Calculated properties

r2SCAN predicts that Ni2LaSi in Cmcm has a ρ of 6.87 g/cc, an E_compound − E_competing phases of 40 meV atom⁻¹, an atomisation energy per atom of 5.10 eV per atom and a DOS at EF of 0.67 per eV per atom.